Calculated properties

non-crystalline InGaZnO4, Ga atom (bonded to 5 O; to 4 O without the defect; 3.48 Å from the defect) at an O vacancy (charge +2; the missing O was bonded to 1 In and 3 Zn; nearest metals Zn at 2.0 Å, In at 2.2 Å, Zn at 2.4 Å, Zn at 2.7 Å and Zn at 3.3 Å); LAK on r2SCAN geometries (remark: such values missed their lab check; a learned potential made the glass; includes a lasting rearrangement of the glass; the sign means little, as η is near 1); C_Q(⁷¹Ga): -16.1 MHz
oxygen vacancy (V_O) close to the interface between amorphous Al2O3 and amorphous SiO2, 1.2 Å into the amorphous Al2O3 from interface 1, total charge +2, reaction: H in the O vacancy + H on a nearby anion → the vacancy + H2; r²SCAN (remark: one path at one site in one model; an end point may not be fully relaxed; more than one step, with one saddle converged; the reactants have a lower arrangement; only H's modes are counted, with one too many at the saddle; not checked against measurements); zero-point vibrational energy (ZPVE) correction to the forward barrier height, with H: -0.071 eV; ΔZPE of the forward barrier for D: -0.050 eV; change in reverse barrier height due to zero-point energy, H case: -0.008 eV; zero-point vibrational energy correction to the reverse activation barrier, deuterium isotope: -0.006 eV; reaction-energy shift from zero-point motion for ¹H: -0.063 eV; ΔZPE of reaction for D: -0.044 eV
bare ruthenium (0001) substrate, band of the antisymmetric deformation of CH3 bonded to Ru and Si (the lower in wavenumber of 2 such; 2 modes per cell) at the reacting site before the step Cl* + SiMe3* → SiMe3Cl (earlier: SiMe3Cl dissociates at its bond to Cl), cell area 1.0 nm²; rev-vdW-DF2 (remark: such values missed their lab check in r2SCAN+rVV10); harmonic freq. (intensity-weighted avg.): 1289 cm-1
4-atom Cu cluster on the bare α-MoO3(010) surface, best structure from the search, no reaction with the substrate; GGA-PBEsol (remark: the same calculation in r2SCAN+rVV10 missed its lab check; may include a change of the surface itself); binding energy per atom relative to isolated adatoms (positive = bound): 0.13 eV; ΔE per atom relative to bulk metal: 0.95 eV; E_b/n relative to isolated gas-phase atoms (positive = bound): 3.13 eV; energy required to break up into separate 2- and 2-atom clusters on the surface: -0.05 eV
MgO, Hf_Mg; DD-RSH-CAM; ZPL (h⁺ capture at q = +1): 6.92 eV; d_FC (hole capture, initial charge state +1): 1.30 eV; avg. phonon energy (h⁺ capture at q = +1): 82 meV; Huang–Rhys factor (lower bound) for hole capture in the +1 charge state: 15.8; classical nonradiative hole-trapping barrier (defect charge +1 before capture): 6.10 eV; peak emission energy E_em for hole capture at charge +1 (if radiative): 5.62 eV
SiF3CH3_ad → SiF2CH3_ad + F_ad on TiSi2(021) (C49 phase, Si termination, axes b > c > a); rev-vdW-DF2 (remark: DFT didn't follow the whole path); Si–F distance in the transition state, breaking bond: 1.76 Å; abs(ν_imag) at the TS, rigid slab: 83 cm-1; net Bader charge on the adsorbate in the activated complex: -0.35 e; ZPE difference between transition state and initial state: -0.03 eV
Ga(acac)3 adsorbed on α-cristobalite SiO2(101) with 4.9 single silanols per nm², molecular adsorption, coverage 0.61 nm⁻²; r2SCAN+rVV10; net Bader charge of the adsorbate: 0.07 e; vacuum energy level shift on adsorption: -0.76 eV
the reactant complex of the gas-phase abstraction Ni(acac)2 + Cl → Ni(CH3C(O)CHC(CH2)O)(acac) + HCl, quartet; acac: acetylacetonate; r2SCAN-D4//ωB97X-D3(BJ) (ωB97X-V for some structures) (remark: not checked against measurements; a ground state's spin is unsure); enthalpy change from the free reactants at 298 K: -135.8 kJ mol⁻¹
calcium–rhodium neutral-atom pair in isolation, lowest state found, E(AB) − E(A) − E(B); scalar-relativistic MP2 (remark: not checked against measurements); pair interaction energy at an interatomic distance of 1.3 Å: 22.49 eV
m-phase ZrO2 (P21/c) with a titanium content of 6.25% of all cations, in-plane lattice fixed to the polar phase's (001) plane at +2% biaxial strain, most stable orientation of this phase, one Zr30Ti2O64 special quasirandom structure; LDA (remark: not checked against measurements); shortest cell edge in the pseudocubic setting: 5.090 Å; intermediate pseudocubic lattice constant: 5.095 Å; longest edge of the pseudocubic cell: 5.305 Å
gaseous AuI2, name: gold diiodide; ωB97M-V without VV10//ωB97X-D3(BJ) (remark: not checked against measurements); mean static electronic polarizability ⟨α⟩: 50.6 Å^3
a-InGaZnO (In:Ga:Zn = 2:1:2), Ga atom (bonded to 4 O; 3.74 Å from the defect) at interstitial H (charge -1; as a hydroxyl; nearest metals Zn at 2.3 Å, Ga at 2.5 Å, Ga at 2.5 Å, Zn at 2.6 Å and Zn at 2.8 Å); HSE06 on r2SCAN geometries (remark: such values missed their lab check; a learned potential made the glass; metals trap two of the electrons, and in HSE06 such forms are almost never as stable as charge +1); C_Q(⁷¹Ga): 19.8 MHz